Simulation summary

## AlPdTa (I4mm)
r2SCAN results
colour CIELAB (L*): 78
colour CIELAB (a*): -1
colour CIELAB (b*): 3
colour CIELAB (C*): 4

## GaCu2Mg3 (Fd-3m)
r2SCAN results
colour CIELAB (L*): 90
colour CIELAB (a*): -1
colour CIELAB (b*): 5
colour CIELAB (C*): 5

## Sn4PdSe3 (Pm)
r2SCAN+rVV10 results
colour CIELAB (L*): 79
colour CIELAB (a*): 1
colour CIELAB (b*): 1
colour CIELAB (C*): 2

## Ac2C2I (C2/c)
r2SCAN+rVV10 results
colour CIELAB (L*): 71
colour CIELAB (a*): -3
colour CIELAB (b*): 6
colour CIELAB (C*): 6

## Cr4MoSc (F-43m)
r2SCAN results
colour CIELAB (L*): 85
colour CIELAB (a*): 0.00
colour CIELAB (b*): 3
colour CIELAB (C*): 3

## Zn2Ag (C2/m)
r2SCAN results
colour CIELAB (L*): 84
colour CIELAB (a*): 3
colour CIELAB (b*): -4
colour CIELAB (C*): 5

## Ni4Ga3Si (R3)
r2SCAN results
colour CIELAB (L*): 78
colour CIELAB (a*): 0.00
colour CIELAB (b*): 4
colour CIELAB (C*): 4

## ordered Hf0.5Zr1.5Ir (Pmc21)
r2SCAN results
colour CIELAB (L*): 75
colour CIELAB (a*): 2
colour CIELAB (b*): 4
colour CIELAB (C*): 4

## Zn3Pd2Hf (P6/mmm)
r2SCAN results
colour CIELAB (L*): 76
colour CIELAB (a*): 4
colour CIELAB (b*): 1
colour CIELAB (C*): 4

## GaAu4Cu4 (I4/mmm)
r2SCAN results
colour CIELAB (L*): 85
colour CIELAB (a*): 6
colour CIELAB (b*): 10
colour CIELAB (C*): 12

## Sn2RhBaGe (I4mm)
r2SCAN results
colour CIELAB (L*): 75
colour CIELAB (a*): 2
colour CIELAB (b*): -2
colour CIELAB (C*): 2

## Ga4AgRh5 (P4/mmm)
r2SCAN results
colour CIELAB (L*): 76
colour CIELAB (a*): 0.00
colour CIELAB (b*): 0.00
colour CIELAB (C*): 0.00

## Ni2Mg3Y2 (Cmmm)
r2SCAN results
colour CIELAB (L*): 84
colour CIELAB (a*): -1
colour CIELAB (b*): 3
colour CIELAB (C*): 3

## Au2PdAl (P4/mmm)
r2SCAN results
colour CIELAB (L*): 76
colour CIELAB (a*): 0.00
colour CIELAB (b*): 0.00
colour CIELAB (C*): 0.00

## Sn7Ru2Ba3 (Cmmm)
r2SCAN results
colour CIELAB (L*): 74
colour CIELAB (a*): 1
colour CIELAB (b*): 2
colour CIELAB (C*): 2

## Sr2PdSi (R3m)
r2SCAN+rVV10 results
colour CIELAB (L*): 76
colour CIELAB (a*): 11
colour CIELAB (b*): 8
colour CIELAB (C*): 13

## VNi2Ru (P4/mmm)
r2SCAN results
colour CIELAB (L*): 86
colour CIELAB (a*): 0.00
colour CIELAB (b*): 2
colour CIELAB (C*): 2

## Sn4Rh4Sr3 (I-43m)
r2SCAN results
colour CIELAB (L*): 73
colour CIELAB (a*): -6
colour CIELAB (b*): 1
colour CIELAB (C*): 6

## AlCu2PtSc4 (R-3m)
r2SCAN results
colour CIELAB (L*): 74
colour CIELAB (a*): 1
colour CIELAB (b*): 5
colour CIELAB (C*): 5

## SnAg2SrGe (I4mm)
r2SCAN results
colour CIELAB (L*): 71
colour CIELAB (a*): -2
colour CIELAB (b*): -7
colour CIELAB (C*): 7

## ScTiTa2C4 (P2/m)
r2SCAN results
colour CIELAB (L*): 71
colour CIELAB (a*): -1
colour CIELAB (b*): -2
colour CIELAB (C*): 2

## Y3S4 (C2/m)
r2SCAN results
colour CIELAB (L*): 36
colour CIELAB (a*): 1
colour CIELAB (b*): -13
colour CIELAB (C*): 13

## Cu8AuZn4 (Pmm2)
r2SCAN results
colour CIELAB (L*): 87
colour CIELAB (a*): 4
colour CIELAB (b*): 10
colour CIELAB (C*): 11

## CaCo4P2 (P42/mnm)
r2SCAN results
colour CIELAB (L*): 78
colour CIELAB (a*): 3
colour CIELAB (b*): 1
colour CIELAB (C*): 3

## Bi2Cd (I4122)
r2SCAN+rVV10 results
colour CIELAB (L*): 84
colour CIELAB (a*): 0.00
colour CIELAB (b*): -2
colour CIELAB (C*): 2

## Al2FeMn (P4/mmm)
r2SCAN results
colour CIELAB (L*): 77
colour CIELAB (a*): -3
colour CIELAB (b*): 3
colour CIELAB (C*): 4

## Rh5CaSb2 (Immm)
r2SCAN results
colour CIELAB (L*): 82
colour CIELAB (a*): -1
colour CIELAB (b*): 5
colour CIELAB (C*): 5

## Cr5Mo3 (Cmmm)
r2SCAN results
colour CIELAB (L*): 81
colour CIELAB (a*): 0.00
colour CIELAB (b*): -1
colour CIELAB (C*): 1

## Rh4La3Sb4 (Immm)
r2SCAN results
colour CIELAB (L*): 74
colour CIELAB (a*): 3
colour CIELAB (b*): 0.00
colour CIELAB (C*): 3

## CoFeV6 (P4/mmm)
r2SCAN results
colour CIELAB (L*): 84
colour CIELAB (a*): 1
colour CIELAB (b*): 2
colour CIELAB (C*): 2

## ZrNiB4 (Cmmm)
r2SCAN results
colour CIELAB (L*): 74
colour CIELAB (a*): -1
colour CIELAB (b*): 7
colour CIELAB (C*): 7

## TiPd4Zn2Ga (P4/mmm)
r2SCAN results
colour CIELAB (L*): 79
colour CIELAB (a*): -3
colour CIELAB (b*): 5
colour CIELAB (C*): 6